Calculated properties

BC adsorbed on Ru(10-15) by r2SCAN+rVV10//rev-vdW-DF2 (remark: the same calculation in rev-vdW-DF2 missed its lab check) -> formation energy relative to BH3(g), CH4(g) and H2(g) -0.75 eV
the gas-phase reaction Si3H8 + HF → SiH2(SiH3)F + SiH4 by ωB97M(2)//PBE0-D3(BJ) (remark: not checked against measurements; the barrier from the reactants' complex may be much higher) -> one-step barrier height in enthalpy at 298 K with respect to the free reactants 151.7 kJ mol⁻¹
H-terminated Si(111) (one H per surface Si atom), etch step (*Si)Si(OH)3 + H2O(g) → *SiH + Si(OH)4(g) (H2O breaking the last Si-Si back bond; once the site has reacted with 2 H2O), 1.15 nm² cell by HSE06-D3(BJ)//r2SCAN+rVV10 with a ωB97M-V cluster correction (remark: r2SCAN+rVV10 missed its lab check on barriers; may include the relief of strain in an etched pit) -> reverse activation energy relative to the adsorbed products 2.86 eV
Ru substituting for Ni at the Σ3 (112)[1-10] symmetric tilt grain boundary in CsCl-type NiAl, one solute atom per 0.80 nm² by DFT (r2SCAN) (remark: not checked against measurements) -> Rice-Wang strengthening energy per solute atom (positive = strengthening, negative = embrittling), solute left at its as-cleaved site 0.58 eV, areal change in separation energy caused by the solute, with no solute rearrangement to other sites on the fracture surface 0.12 J m-2, energy to transfer the solute from a substitutional site in bulk NiAl to the free-surface site where cleavage leaves it 0.47 eV